Simulation summary

Crystal	Symmetry	Method	Electron effective mass [m_e]
Mg₃Cd₂ZnS₆	P3m1	optB86b-vdW	0.21
InAl₇As₅Sb₃	R3m	r2SCAN	0.11